{"compound": "clean hexagonal La2O3(0001)", "system": "ordered monolayer of the phosphonic acid C10H6F17O3P (R-PO(OH)2 → RPO3H* + H*, R = 1H,1H,2H,2H-perfluorodecyl, H* on a surface anion)", "method": "BEEF-vdW on rev-vdW-DF2 geometries", "remark": "not checked against measurements; a small difference, which magnifies errors; at one density or more, protons moved, so the layer isn't quite the equation's product; at one density or more, includes a rearrangement of the surface", "reaction energy ΔEr per molecule inserted into the monolayer (from 2.49 to 2.99 molecules/nm², negative if downhill) [eV]": -3.8, "reaction energy ΔEr per molecule inserted into the monolayer (from 2.99 to 3.74 molecules/nm², negative if downhill) [eV]": -2.6}
{"compound": "Cu(cod) adsorbed on Al/Cu-terminated θ-CuAl2(101)", "system": "cod: 1,5-cyclooctadiene", "method": "optB88-vdW//rev-vdW-DF2", "remark": "the same calculation in rev-vdW-DF2 missed its lab check", "E_f [reference phases: Cu(s), CH4(g), H2(g)] [eV]": 7.38}
{"compound": "amorphous Al2O3/amorphous InGaZnO4 heterostructure", "system": "In atom (bonded to 5 O at 2.07 to 2.37 Å and 1 N at 2.29 Å; bonded to the added N; 0.5 Å into the amorphous Al2O3 from the interface) at an O vacancy with added N (charge +5; 1.8 Å into the amorphous Al2O3 from the interface) in a stack", "method": "r²SCAN ΔSCF on HSE06 geometries", "remark": "atoms' shifts narrowly missed their lab check; one small model of the interface; includes a wider rearrangement of the stack; an unsure alignment; atoms move off their sites; the band offset between the layers probably has the wrong sign", "ΔEB(In 3d) referenced to the average line position inside the a-InGaZnO4 layer without the defect [eV]": 1.34}
{"compound": "reaction Ru(cymene)(tmm)* + O* → Ru(cyclo[C(CH(CH3)2)CHCHC(CH2)CHCH])(tmm)* + OH* on Ru(0001) precovered with 7.5 O per nm²", "system": "1.59 nm² cell, cymene: p-cymene, tmm: trimethylenemethane", "method": "rev-vdW-DF2", "remark": "this method missed its lab check on clean surfaces' barriers; the clean surface's cell may differ in width", "coverage-induced shift of the transition-state energy from its clean-surface value, both relative to the gas phase [eV]": 1.03}
{"compound": "ZnO in the flat-layer P6_3/mmc-type hexagonal structure (planarity imposed), 8.33% of cation sites occupied by Cd", "system": "pinned to the wurtzite polymorph's (0001) surface mesh, biaxial in-plane strain of +3%, cation disorder from a single Zn44Cd4O48 SQS", "method": "r²SCAN+rVV10", "volume per cation [Å³]": 22.66, "c/a ratio": 1.387, "mean in-plane stress (tensile positive) [GPa]": -7.8}
{"compound": "bimolecular gas-phase abstraction step NH2 + In(CH3)3 → NH3 + In(CH2)(CH3)2", "method": "ωB97X-D3(BJ)", "activation entropy at 298 K and 1 bar relative to the separated reactants on the doublet surface [J/(mol K)]": -160.9, "ZPE contribution to ΔH‡ relative to the separated reactants on the doublet surface [kJ mol⁻¹]": 1.9}
{"compound": "amorphous In-Ga oxide (In:Ga = 1:1)", "system": "In atom (bonded to 5 O; 3.36 Å from the defect) at an O vacancy with one H 4.3 Å away (charge -1; as H on metal; the missing O was bonded to 1 In and 2 Ga; the metals nearest to the vacant site are Ga at 1.6 Å, Ga at 1.7 Å, In at 1.8 Å, Ga at 2.7 Å and Ga at 4.2 Å)", "method": "LAK on r²SCAN geometries", "remark": "such values missed their lab check, which had only other elements; a learned potential made the glass; metals trap two of the electrons, and in HSE06 such forms are almost never as stable as charge +1", "QCC C_Q for In-115 [MHz]": -219}
{"compound": "gas-phase dissociative ionization e⁻ + Ti(NMe2)4 → Ti(NMe2)3 + NMe2⁺ (rearranged) + 2 e⁻", "method": "r²SCAN-D4//ωB97X-D3(BJ)", "remark": "not checked against measurements", "minimum energy thermochemically required for the reaction at 0 K [eV]": 9.32}
{"compound": "the aqueous oxidation of the Cd-S bond of Cd(OH)(H2O)2-SH (a cluster model of CdS) by H2O2", "system": "3 further explicit waters, etchant at 1 mol/L, multistep oxidation", "method": "r²SCAN-D4/SMD//B3LYP-D4", "remark": "this method missed its lab check; includes the metal's uptake of water; the metal may hold too few waters", "free energy of the pre-reaction complex with respect to the isolated reactants at 25 °C [kJ mol⁻¹]": -15.8, "Gibbs energy of the first transition state relative to the separated reactants (Cd-O forms and Cd-O breaks, 25 °C) [kJ/mol]": 4.6, "Gibbs free energy of the intermediate (bond intact, new non-water ligand on the metal) relative to the separated reactants at 25 °C [kJ mol⁻¹]": -14.6, "relative Gibbs energy of TS2 at 25 °C (forming S–O, breaking Cd–S and O–O, transferring H, separated reactants = 0) [kJ mol⁻¹]": 52.7, "ΔG of the product complex vs. separated reactants (25 °C) [kJ mol⁻¹]": -156.5}
{"compound": "SiH2I2 adsorbed on Ru/Si-terminated CsCl-type RuSi(110) precovered with 2.1 tmm per nm²", "system": "0.97 nm² cell, tmm: trimethylenemethane", "method": "rev-vdW-DF2", "remark": "this method missed its lab check on clean surfaces; the surface itself rearranges; the layer rearranges into a higher form than its reference, and a lower one may exist; it may split as it lands", "adsorption energy ΔE_ads (exothermic negative) [eV]": -1.38, "adsorption energy penalty vs. the clean surface (positive = weaker binding) [eV]": 0.51}
{"compound": "4H-SiC", "space_group": "P63mc", "system": "Be on Si's site next to Ga on Si's site, 4H polytype, charge 0, spin 1/2, on the hexagonal site of Si and the hexagonal site of Si, about C1 symmetry, nucleus: C with 4 Si at 1.87 to 1.91 Å, 3.06 Å from the atom with the most spin", "method": "HSE06 hybrid DFT", "remark": "not fully relaxed; probably depends on the cell's size", "smallest-magnitude principal value of the ¹³C hyperfine tensor [MHz]": 0.98, "principal ¹³C hyperfine coupling constant of intermediate magnitude [MHz]": 1.08, "¹³C hyperfine tensor eigenvalue with the largest absolute value [MHz]": 21.8, "part of the ¹³C hyperfine constant a_iso due to core-electron spin polarization [MHz]": -7.96}
{"compound": "dimerized Si0.5Ge0.5(100)-(2×1) with all dimer atoms singly capped by hydrogen", "system": "etch step (*Ge)(*Si)(*SiH)Ge(OH) + H2O(g) + H2O(g) → (*Si)(*SiH)Ge(OH)2 + *GeH + H2O(g) (H2O breaking the Ge-Ge back bond, with a second H2O as the proton's relay), bond cleavage at the Ge initially bound to O (1.81 Å), Si (2.40 Å), Si (2.47 Å) and Ge (2.45 Å), the broken bond being 2.45 Å long, 1.22 nm² cell", "method": "transition-state theory on rev-vdW-DF2//r²SCAN+rVV10", "remark": "r2SCAN+rVV10 missed its lab check on barriers; one random arrangement of the alloy", "base-10 logarithm of the first-order rate constant in s⁻¹ for reaction of the adsorbed reactant at 25 °C": -18.6, "base-10 logarithm of the first-order rate constant in s⁻¹ for reaction of the adsorbed reactant at 250 °C": -5.8, "base-10 logarithm of the first-order rate constant in s⁻¹ for reaction of the adsorbed reactant at 600 °C": 0.9}
{"compound": "α-Ga2O3 (R-3c) with a 2.08% Cl fraction on the O sublattice (1.3×10²¹ cm⁻³)", "system": "periodic dopants in the neutral charge state, lattice vectors of the r2SCAN-relaxed undoped host, spin-orbit effects omitted", "method": "LAK on r²SCAN geometries", "remark": "not checked against measurements", "valence-band shift ΔEv relative to the undoped crystal, aligned at the host cores [eV]": -0.024, "remaining spectral weight at the top of the valence band [%]": 96, "Cl contribution to the valence band maximum [%]": 1.5, "CBM shift upon doping, with host-core alignment [eV]": 0.015, "fraction of spectral weight preserved at the conduction band edge [%]": 98, "fraction of the conduction band edge state on chlorine [%]": 0.9}
{"compound": "aqueous cleavage of the Si-O bond of a SiF-O corner of the Si4O6 cage, with H on the other corners (cluster model of SiO2), by H3PO4", "system": "with 3 extra explicit water molecules and 1 M etchant, via an associative route", "method": "PBE0-D3(BJ)/SMD//B3LYP-D4", "remark": "this method missed its lab check", "ΔG of the first intermediate (adduct) vs. separated reactants at 25 °C [kJ mol⁻¹]": 13.9}
{"compound": "cobalt", "space_group": "P6_3/mmc", "system": "stretched along [0001] with all other stress components relaxed to a constant 8 GPa hydrostatic pressure, stress and strain in excess of their hydrostatic values", "method": "r2SCAN meta-GGA", "remark": "not checked against measurements; this functional wrongly puts hcp cobalt above fcc, which may make its peak early; in PBEsol an instability sets in before the peak", "ideal tensile strength (first maximum of the true stress) [GPa]": 46.5, "engineering strain at the peak of the tensile stress–strain curve [%]": 32.5}
{"compound": "gas-phase reaction Mo((CH3)3CN)2(N(CH3)2)2 + SiH3OH → Mo((CH3)3CN)2(N(CH3)2)(OSiH3) + HN(CH3)2", "system": "second reactant: a molecular model of a lone silanol, in its smallest model; surface modeled: silica", "method": "PBE0-D3(BJ)//ωB97X-D3(BJ)", "remark": "not checked against measurements", "ΔH‡(298 K) relative to separated reactants on the singlet surface [kJ mol⁻¹]": -18.4}